DFT results

We ran HSE06 on an oxygen-on-carbon substitution in trigonal Ta₂Mo₂CN (space group P3̄m1, #164) (1-in-4 replacement) and found that its density of states within about 0.4 eV of the Fermi level is 0.480 states/eV per atom.
We ran r2SCAN on the neutral aluminum vacancy (site 1 of 3) in rhombohedral SrY₂Al₉ (space group R3̄m, #166) (supercell of 48 atoms) and found that its density of states within about 0.4 eV of the Fermi level is 0.422 states/eV per atom.
When a neutral sulfur antisite on the manganese site in tetragonal BaLaMn₂S₅ (space group P4/mmm, #123) (supercell of 36 atoms) is calculated with PBEsol (remark: not the ground state), the density of states within about 0.4 eV of the Fermi level is 0.252 states/eV per atom, the spin polarisation near the Fermi level is 38.65 %, the net spin moment of the cell is 26.9 μB and the largest spin moment on one atom is 3.579 μB.
When Cl substituting for C in Hf4TiC2N3 (space group Immm) (1 in 6) is calculated with r2SCAN, the density of states within about 0.4 eV of the Fermi level is 0.326 states/eV per atom.
When Ag substituting for Pt in L12 Pt3Sn (space group Pm-3m) (1 in 24) is calculated with HSE06, the density of states within about 0.4 eV of the Fermi level is 0.178 states/eV per atom.
We ran r2SCAN-L on the neutral nitrogen vacancy (site 3 of 3) in trigonal In₃AlN₃As (space group P3m1, #156) (supercell of 32 atoms) and found that its density of states within about 0.4 eV of the Fermi level is 0.129 states/eV per atom.
When a chlorine-on-carbon substitution (site 5 of 7) in rhombohedral Ti₃TaNb₃C₇ (space group R3m, #160) (doped with 14.3% chlorine) is calculated with r2SCAN-L, the density of states within about 0.4 eV of the Fermi level is 0.390 states/eV per atom.
We ran PBEsol on a gold-on-ruthenium substitution in tetragonal LaRu₂Ga₂ (space group I4/mmm, #139) (1-in-10 replacement) and found that its density of states within about 0.4 eV of the Fermi level is 0.630 states/eV per atom.
When a neutral native palladium interstitial in orthorhombic Pd₃Sb₂ (space group Ibam, #72) (supercell of 30 atoms) is calculated with HSEsol, the density of states within about 0.4 eV of the Fermi level is 0.320 states/eV per atom.
We ran BLYP on tetragonal NiCu₅Al₂ (space group P4/mmm, #123) and found that its density of states within about 0.4 eV of the Fermi level is 0.363 states/eV per atom.
When P substituting for S (3-fold site) in LaCr6S8 (space group R-3) (1 in 16) is calculated with revTPSS, the density of states within about 0.4 eV of the Fermi level is 0.414 states/eV per atom.
We ran r2SCAN on a chlorine-on-carbon substitution (site 2 of 3) in orthorhombic Nb₈C₃N₅ (space group Amm2, #38) (1-in-6 replacement) and found that its density of states within about 0.4 eV of the Fermi level is 0.331 states/eV per atom.
We ran HSE12 on a neutral rhodium antisite on the iridium site in tetragonal Ir₄Rh₅ (space group I4/mmm, #139) (supercell of 27 atoms) and found that its density of states within about 0.4 eV of the Fermi level is 0.748 states/eV per atom.
When Mo substituting for Ta (site 2 of 4) in Ta4Nb4AsP7 (space group Cm) (1 in 8) is calculated with r2SCAN, the density of states within about 0.4 eV of the Fermi level is 0.251 states/eV per atom.
We ran optB88-vdW on the neutral carbon vacancy (site 3 of 3) in trigonal Ta₂NbC₃ (space group P3̄m1, #164) (supercell of 48 atoms) and found that its density of states within about 0.4 eV of the Fermi level is 0.344 states/eV per atom.
We ran r2SCAN on a neutral native oxygen interstitial in rhombohedral SrInB₂O₆ (space group R3̄, #148) (supercell of 40 atoms) (remark: doubtful: the average over energy may be far from the value at the Fermi level itself, and can even change the other way) and found that its density of states within about 0.4 eV of the Fermi level is 0.451 states/eV per atom.